First-principles data

When an O atom (bonded to 2 Ga and 1 Zn; 3.85 Å from the defect) at interstitial H (charge +1; as a hydroxyl; nearest metals Ga at 2.5 Å, Ga at 2.6 Å, In at 2.6 Å, Ga at 2.9 Å and Zn at 3.1 Å) in amorphous InGaZnO4 is calculated with r2SCAN meta-GGA (remark: such values missed their lab check; a learned potential made the glass), the C_Q(¹⁷O) is 5.46 MHz and the EFG tensor asymmetry is 0.25.